Simulation summary

Compound	Case	Theory	Remark	Result
MgZnO2 (Pmc2₁) with 3.12% Nb on the Zn site, 6.6×10²⁰ Nb atoms/cm³	ordered alloy, periodic array of neutral dopants, at the undoped r2SCAN lattice, no spin-orbit coupling	TASK on r2SCAN geometries	the same calculation in HSE06 missed its lab check	ε_F − ε_v 4.404 eV; increase in the optical gap ΔE_g,opt 0.630 eV; electron optical effective mass 0.473 m₀; plasma energy E_p without background dielectric screening 1.39 eV
wz-CdSe (P6_3mc) with Cl substituting on 6.25% of the Se sites, 1.1×10²¹ cm⁻³	periodic array of neutral dopants, at the undoped r2SCAN+rVV10 lattice, no spin-orbit coupling	HSE06 on r2SCAN geometries	this method missed its lab check	ε_F − ε_v 2.887 eV; increase in the optical gap ΔE_g,opt 1.393 eV; electron optical effective mass 0.441 m₀; plasma energy E_p without background dielectric screening 1.86 eV
wurtzite CdS (P63mc) with Br on 6.25% of the S sites (1.2×10²¹ cm⁻³)	periodic array of neutral dopants, at the undoped r2SCAN+rVV10 lattice, no spin-orbit coupling	LAK on r2SCAN geometries	the same calculation in HSE06 missed its lab check	ε_F − ε_v 3.202 eV; increase in the optical gap ΔE_g,opt 1.436 eV; electron optical effective mass 0.517 m₀; plasma energy E_p without background dielectric screening 1.82 eV
rutile GeO2:H (P42/mnm) with H_O on 2.08% of O sites, 1.5×10²¹ cm⁻³	periodic array of neutral dopants, at the undoped r2SCAN lattice, no spin-orbit coupling	LAK on r2SCAN geometries	the same calculation in HSE06 missed its lab check; the Fermi level is uncertain	ε_F − ε_v 3.957 eV; increase in the optical gap ΔE_g,opt 1.326 eV
cerium-doped Ga2O3 in the α (R-3c) phase (Ce on 6.25% of Ga sites, 2.6×10²¹ Ce atoms per cm³)	periodic array of neutral dopants, at the undoped r2SCAN lattice, no spin-orbit coupling	r²SCAN	the same calculation in HSE06 missed its lab check; the band is ill-defined, so it's taken as rigid; dopant states pin the Fermi level, so the carrier count is an estimate	ε_F − ε_v 4.318 eV
MgZnO2 (Pmc21) with 6.25% of the O sites occupied by F (2.6×10²¹ cm⁻³)	ordered alloy, periodic array of neutral dopants, site beside 2 Mg and 2 Zn, at the undoped r2SCAN lattice, site symmetry m, no spin-orbit coupling	r²SCAN	the same calculation in HSE06 missed its lab check; another form is close in energy, and other methods may prefer it	ε_F − ε_v 4.071 eV; increase in the optical gap ΔE_g,opt 1.440 eV; electron optical effective mass 0.608 m₀; plasma energy E_p without background dielectric screening 2.45 eV
MgZnO2 (Pmc21) with 6.25% of the Zn sites occupied by Ga (1.3×10²¹ cm⁻³)	ordered alloy, periodic array of neutral dopants, at the undoped r2SCAN lattice, no spin-orbit coupling	TASK on r2SCAN geometries	the same calculation in HSE06 missed its lab check	ε_F − ε_v 4.654 eV; increase in the optical gap ΔE_g,opt 0.887 eV; electron optical effective mass 0.512 m₀; plasma energy E_p without background dielectric screening 1.89 eV
In-site-doped In2O3 (Ia-3) with [Zr]/([Zr] + [In]) = 1.56% (4.8×10²⁰ cm⁻³)	periodic array of neutral dopants, site beside 6 O, at the undoped r2SCAN lattice, site symmetry 2, no spin-orbit coupling	TASK on r2SCAN geometries	the same calculation in HSE06 missed its lab check; another form is close in energy, and other methods may prefer it	ε_F − ε_v 3.440 eV; increase in the optical gap ΔE_g,opt 0.783 eV; electron optical effective mass 0.351 m₀; plasma energy E_p without background dielectric screening 1.37 eV
ZnO:As (P63mc, [As] = 1.2×10²¹ cm⁻³, 2.78% of Zn sites)	periodic array of neutral dopants, at the undoped r2SCAN lattice, site symmetry m, no spin-orbit coupling	TASK on r2SCAN geometries	the same calculation in HSE06 missed its lab check; another form is close in energy, and other methods may prefer it	ε_F − ε_v 3.199 eV; increase in the optical gap ΔE_g,opt 1.272 eV; electron optical effective mass 0.500 m₀; plasma energy E_p without background dielectric screening 1.80 eV